Computed values

r2SCAN+rVV10 run on non-crystalline Hf0.72Y0.17Zr0.11O1.915 (remark: a learned potential made the glass) finished: density = 8.476 g/cm³, Young's modulus = 144 GPa, mean coordination of the cations = 6.58, mean bond length = 2.153 Å, formation energy = -3.76 eV/atom
r2SCAN+rVV10 run on amorphous Si93Zr7 oxynitride with 71% N (remark: a learned potential made the glass) finished: density = 3.089 g/cm³, Young's modulus = 182 GPa, mean coordination of the cations = 4.16, mean bond length = 1.761 Å, formation energy = -1.57 eV/atom
r2SCAN+rVV10 run on amorphous Si95Zn5 oxide (remark: a learned potential made the glass) finished: density = 2.314 g/cm³, Young's modulus = 62.8 GPa, mean coordination of the cations = 3.96, mean bond length = 1.629 Å, formation energy = -2.91 eV/atom
r2SCAN run on a-B11Fe82P7 (remark: a learned potential made the glass) finished: density = 7.263 g/cm³, mean coordination = 12.2, mean bond length = 2.513 Å, formation energy = -0.00257 eV/atom
r2SCAN+rVV10 run on non-crystalline As31Ge14S12Se43 (remark: a learned potential made the glass) finished: density = 4.088 g/cm³, Young's modulus = 17.4 GPa, mean coordination = 2.58, mean bond length = 2.391 Å, formation energy = -0.103 eV/atom
r2SCAN+rVV10 run on glassy Si20.1Ca9.3Ge5.2Zn2.6O62.7 (remark: a learned potential made the glass) finished: density = 3.007 g/cm³, Young's modulus = 64.6 GPa, mean coordination of the cations = 4.58, mean bond length = 1.928 Å, formation energy = -2.81 eV/atom
r2SCAN+rVV10 run on amorphous Zn64Ga31Si5 oxide (remark: a learned potential made the glass) finished: density = 5.144 g/cm³, Young's modulus = 89.5 GPa, mean coordination of the cations = 4.22, mean bond length = 1.931 Å, formation energy = -1.81 eV/atom
r2SCAN+rVV10 run on amorphous Sn74Si26 oxide (remark: a learned potential made the glass) finished: density = 5.419 g/cm³, Young's modulus = 102 GPa, mean coordination of the cations = 5.30, mean bond length = 1.978 Å, formation energy = -2.00 eV/atom
r2SCAN run on a-B29Co10Fe61 (remark: a learned potential made the glass) finished: density = 7.311 g/cm³, mean coordination = 11.9, mean bond length = 2.406 Å, formation energy = -0.0288 eV/atom
r2SCAN+rVV10 run on non-crystalline Sn0.35In0.26Ga0.24Si0.15O1.75 (remark: a learned potential made the glass) finished: density = 5.735 g/cm³, Young's modulus = 113 GPa, mean coordination of the cations = 5.28, mean bond length = 2.004 Å, formation energy = -2.00 eV/atom
r2SCAN+rVV10 run on amorphous Si54Zr25Al21 oxynitride with 51% N (remark: a learned potential made the glass) finished: density = 3.618 g/cm³, Young's modulus = 152 GPa, mean coordination of the cations = 4.54, mean bond length = 1.887 Å, formation energy = -2.14 eV/atom
r2SCAN run on a-B20Co39Fe23Ta18 (remark: a learned potential made the glass) finished: density = 10.48 g/cm³, mean bond length = 2.515 Å, formation energy = -0.0464 eV/atom
r2SCAN+rVV10 run on non-crystalline Si0.95Al0.05OxNy (N/(N+O) = 0.83) (remark: a learned potential made the glass) finished: density = 3.010 g/cm³, Young's modulus = 240 GPa, mean coordination of the cations = 4.03, mean bond length = 1.734 Å, formation energy = -1.35 eV/atom
r2SCAN+rVV10 run on amorphous Al42Mg34Ti16Hf8 oxide (remark: a learned potential made the glass) finished: density = 3.926 g/cm³, Young's modulus = 130 GPa, mean coordination of the cations = 5.01, mean bond length = 1.937 Å, formation energy = -3.21 eV/atom
r2SCAN+rVV10 run on non-crystalline In0.45Sn0.36Zn0.19O1.585 (remark: a learned potential made the glass) finished: density = 6.569 g/cm³, Young's modulus = 111 GPa, mean coordination of the cations = 5.52, mean bond length = 2.104 Å, formation energy = -1.74 eV/atom
r2SCAN+rVV10 run on non-crystalline Ge34Sb20Se46 (remark: a learned potential made the glass) finished: density = 5.011 g/cm³, Young's modulus = 28.5 GPa, mean coordination = 2.94, mean bond length = 2.543 Å, formation energy = -0.103 eV/atom